transition-state theory on ωB97M-V//r2SCAN+rVV10 predicts that the reaction O-H* + SiCl4 → O-SiCl3* + HCl on a-HfO2 slab with 6.7 surface OH per nm² (1.19 nm² slab cell, gas phase at 10 Pa) (remark: r2SCAN+rVV10 missed its lab check on sticking probabilities; a lower path may exist; an adduct forms first, over the path's highest saddle; one patch of a glass that a learned potential made; the saddle may be that of another motion) has an Arrhenius activation energy of the surface reaction starting from the adsorbed state at 250 °C of 0.80 eV, a common logarithm of the forward reaction rate coefficient (per second, from the adsorbed state) at 250 °C of 6.5, a log10 of the backward rate constant (s⁻¹) at 250 °C of 6.0 and a log10 of the reactive sticking probability at 250 °C of -2.6.

r2SCAN+rVV10 gives the reaction AlMe3 → C3H8Al* + H* (by C-H scission; AlMe3 = trimethylaluminium) at a full inhibitor layer of butanethiol (bound by BuSH → C4H9S* + ½ H2; 6.1 per nm²), less one molecule per cell, on clean W(110) (1.48 nm² surface unit cell) (remark: the inhibitors move aside, over an unknown barrier; the reference layer relaxed to a lower form) a qB(reacting W, TS) from Bader charge analysis of 0.34 e, a qB(reacting C, TS) from Bader charge analysis of -0.92 e and a qB(reacting H, TS) from Bader charge analysis of -0.20 e.

r2SCAN+rVV10 gives H2 adsorbed on a full inhibitor layer of pivalic acid (bound by tBuCOOH → C5H9O2* + ½ H2; 3.8 per nm²) on bare Ru(0001) (1.57 nm² cell) (remark: a bond of the adsorbed molecule is much longer than in the gas) an adsorption-induced dipole moment per cell, positive if its positive end points away from the surface of 0.04 e Å, a work function change ΔΦ on adsorption of -0.05 eV, a zero-point correction to the adsorption energy, ΔE_ZPE of 0.11 eV and an adsorption entropy ΔS_ads at 250 °C and 1 bar, harmonic approximation of -114 J/(mol K).

transition-state theory on HSE06-D3(BJ)//r2SCAN+rVV10 predicts that the reaction O-[C3H9Si]* + Mn(iPr-amd)2 → O-Mn(iPr-amd)* + [C3H9Si]iPr-amd (Mn(iPr-amd)2 = bis(N,N'-diisopropylacetamidinato)manganese) at a full inhibitor layer of (dimethylamino)trimethylsilane (bound by SiMe3(NMe2) + H* → SiC3H9* + C2H7N; 2.8 per nm²), less one molecule per cell, on a-SiO2 slab with 4.1 surface OH per nm² (1.45 nm² slab cell, gas phase at 10 Pa) (remark: not checked against measurements; a higher saddle may lie on the way; an unconfirmed saddle; crowded by its periodic images; one patch of a glass that a learned potential made; the slab has a lower form; with estimated vibrations) has a common logarithm of the forward reaction rate coefficient (per second, from the adsorbed state) at 250 °C of -20.1.